Computed values

amorphous SiO2 with 4.1 OH/nm², reaction O-[C4H12NSi]* + MoF6 → O-MoF5* + [C4H12NSi]F at a full inhibitor layer of bis(dimethylamino)dimethylsilane (bound by SiMe2(NMe2)2 + H* → SiC4H12N* + C2H7N; 2.1 per nm²), 1.45 nm² cell, gas at 10 Pa
functional: transition-state theory on optB88-vdW//r²SCAN+rVV10
remark: not checked against measurements; one patch of a glass that a learned potential made; the slab has a lower form; with estimated vibrations
log10 k_fwd (k_fwd in s⁻¹, adsorbed reactant) at 400 °C: -4.6